{"compound": "gas-phase dissociation RhMeCl⁻ → RhMe + Cl⁻", "method": "ωB97M-V//ωB97X-D3(BJ)", "remark": "not checked against measurements; a ground state's spin is unsure", "dissociation energy (T = 0 K) [eV]": 1.90}